{"formula": "Li2SnGeSe3S", "sg": "Cm", "xc": "r2SCAN meta-GGA", "remark": "doubtful: the cell and its end members may not have kept one structure", "energy relative to the composition-weighted average of Li₂SnGeS₄ and Li₂SnGeSe₄ in their Cm forms [meV atom⁻¹]": -0.661}
{"formula": "Ge1 Li2 S2 Se2 Sn1", "sg": "Cm", "xc": "DFT (PBEsol)", "remark": "doubtful: the cell and its end members may not have kept one structure", "energy relative to the composition-weighted average of Li₂SnGeS₄ and Li₂SnGeSe₄ in their Cm forms [meV atom⁻¹]": -1.988}